Ba2CuSi3 [Fmmm] by r²SCAN => elastic constant (C11) 134 GPa, elastic constant (C12) 27.7 GPa, elastic constant (C13) 25.1 GPa, elastic constant (C22) 106 GPa, elastic constant (C23) 25.7 GPa, elastic constant (C33) 134 GPa